Calculated properties

Within r2SCAN, a complex of S at the O position and N at the O position in low quartz (SiO<sub>2</sub>) (in the q = +1 charge state) (remark: such values missed their lab check) is found to have an initial-state O 1s binding-energy shift from the perfect crystal (one atom 3.6 Å from the defect's centre) of 0.62 eV, an initial-state O 1s binding-energy shift from the perfect crystal (one atom 3.9 Å from the defect's centre, the lower in value of 2 sorts there) of 1.10 eV, an initial-state O 1s binding-energy shift from the perfect crystal (one atom 3.9 Å from the defect's centre, the higher in value of 2 sorts there) of 1.29 eV, an initial-state O 1s binding-energy shift from the perfect crystal (one atom 4.1 Å from the defect's centre) of 1.32 eV and an initial-state O 1s binding-energy shift from the perfect crystal (one atom 4.5 Å from the defect's centre) of 1.37 eV.